substitutional Co on the Cu sublattice at the Al-terminated θ-CuAl2(001)/TiN(001) coincidence interface, interfacial solute density of one atom per 0.72 nm², 1:4 surface cells in coincidence at 0°, TiN side strained by 0.3% and 0.3% by RPBE (remark: the same calculation in r2SCAN missed its lab check; an idealized interface, with no sites tried inside the TiN) -> Rice-Wang change in the work of separation per solute atom (negative if embrittling) (solute on the TiN fracture surface) 4.61 eV
amorphous mixed oxide of indium, gallium and zinc in the atomic proportions 1:3:6, O atom (neighbours Zn at 1.94 Å (which has 3 O), Ga at 1.94 Å (4 O), Ga at 1.97 Å (4 O), Zn at 2.37 Å (4 O); 2.0 Å from the defect) at an O vacancy (charge +2; the missing O was bonded to 2 Ga and 1 Zn; nearest metals Ga at 1.6 Å, Ga at 2.0 Å, Zn at 2.4 Å, Ga at 3.3 Å and Zn at 3.3 Å) by r²SCAN (remark: such values missed their lab check; a learned potential made the glass; includes a lasting rearrangement of the glass) -> quadrupole coupling C_Q of ¹⁷O -4.46 MHz, field-gradient asymmetry η 0.88
ZB indium phosphide, Mg-P pair (MgIn–PIn), charge +1, Cs symmetry, local vibrational mode: the highest of 12 found about its light atoms by PBEsol at r2SCAN's lattice (remark: further local modes may be missing) -> harmonic wavenumber (64-site cell, one k-point) 392 cm-1
hafnon (hafnium silicate), F-Ti pair (FO–TiHf), defect charge of +1 by r²SCAN (remark: such values missed their lab check) -> initial-state O 1s binding-energy shift from the perfect crystal (one atom 1.9 Å from the defect's centre, the lower in value of 2 sorts there) 0.48 eV, initial-state O 1s binding-energy shift from the perfect crystal (one atom 1.9 Å from the defect's centre, the higher in value of 2 sorts there) 0.64 eV, initial-state O 1s binding-energy shift from the perfect crystal (mean over 2 atoms 2.1 Å from the defect's centre) 0.52 eV, initial-state Si 2p binding-energy shift from the perfect crystal (one atom 2.2 Å from the defect's centre) 1.06 eV, initial-state O 1s binding-energy shift from the perfect crystal (one atom 3.0 Å from the defect's centre) 0.73 eV, initial-state O 1s binding-energy shift from the perfect crystal (mean over 2 atoms 3.2 Å from the defect's centre) 0.64 eV
amorphous gallium zinc oxide with an atomic Ga:Zn ratio of 1:2, O atom (bonded to 4 Zn; 3.97 Å from the defect) at interstitial H (charge +1; as a hydroxyl; nearest metals Ga at 2.4 Å, Zn at 2.4 Å, Zn at 2.5 Å, Zn at 2.9 Å and Zn at 3.0 Å) by r²SCAN (remark: such values missed their lab check; a learned potential made the glass; includes a lasting rearrangement of the glass; the sign means little, as η is near 1) -> quadrupole coupling C_Q of ¹⁷O -2.31 MHz, field-gradient asymmetry η 0.99
a shorted capacitor of polar (Pca21) ZrO2 (111) between Ru(0001) electrodes, 6 cation planes thick, hcp Ru strained to fit the film, abrupt single-domain model, polarization counted from cubic fluorite, with 1/2 O removed for each outermost cation at its top interface, polarized toward the top interface, at the interface that the polarization points away from by r2SCAN+rVV10 (remark: not checked against measurements) -> distance from the film's outermost cations to the electrode's first plane 2.87 Å, buckling of the electrode's first plane 0.15 Å, Bader charge of the nearer half of the electrode 1.22 e/nm², mean Bader charge of the film's outermost O -1.25 e, greatest height of the film's O beyond its outermost cations 0.96 Å
formation of RuCl(CO)3* and CH3CH(CH2)CH3* from Ru(CH3CH(CH2)CH3)Cl(CO)3* on RuAl(110) terminated by both Al and Ru atoms by harmonic transition-state theory on optB88-vdW//rev-vdW-DF2 (remark: the same calculation in rev-vdW-DF2 missed its lab check on barriers; only an estimate, as no saddle converged) -> log10 of the backward rate constant in s⁻¹ (300 °C, per site at unit coverages) -4.6
additional F atom in a-WN, average over simulation cells by r²SCAN (remark: not checked against measurements; a cell of the glass isn't fully settled; the settled glass's own saddles weren't calculated, which makes the barrier unsure; a most stable site has a host atom moved to another place, and a lower one may have been missed; a learned potential made the glass) -> zero-point correction to the activation energy of diffusion -0.01 eV
β-phase Si3N4 (0001) surface functionalized with NH2 at 6.0 groups/nm² and NH at 6.0 groups/nm², etch step (*N)2(*NH)Ti(NH2) + HF(g) → (*N)2(*NH)TiF + NH3(g) (HF replacing NH2; Ti in place of the reacting Si atom), 1.50 nm² surface cell by r2SCAN+rVV10 -> length of the new Ti-F bond in the product 1.82 Å
nickel monoaluminide (space group Pm-3m), randomly distributed substitutional Cl on Ni sites, defect-to-lattice-site ratio 2.8:100, corresponding to 6% of the nickel positions by r2SCAN on PBEsol geometries -> density of states at the Fermi level 0.36 states/(eV atom)
amorphous InGaZnO4 of low density (5.24 g/cm³), O atom (bonded to 1 In, 1 Ga and 1 Zn; to 1 In, 1 Ga and 2 Zn without the defect; 3.37 Å from the defect) at interstitial H (charge -1; as a hydroxyl; nearest metals Zn at 2.5 Å, Zn at 2.6 Å, In at 2.8 Å, Ga at 2.9 Å and Zn at 3.1 Å) by r²SCAN (remark: such values missed their lab check; a learned potential made the glass; the structure isn't a minimum in HSE06; metals trap two of the electrons, and in HSE06 such forms are almost never as stable as charge +1) -> quadrupole coupling C_Q of ¹⁷O 4.43 MHz, field-gradient asymmetry η 0.40
transition state of the gas-phase ligand exchange MoH2(EtCp)2 + SiH2Cl2 → MoH(EtCp)2Cl + SiH3Cl, singlet PES by ωB97X-D3(BJ) -> Mo-H distance (breaking bond) 2.28 Å, Mo-H Mayer bond order (breaking bond) 0.17, Si-Cl distance (breaking bond) 2.42 Å, Si-Cl Mayer bond order (breaking bond) 0.56, Mo-Cl distance (forming bond) 3.12 Å, Mo-Cl Mayer bond order (forming bond) 0.30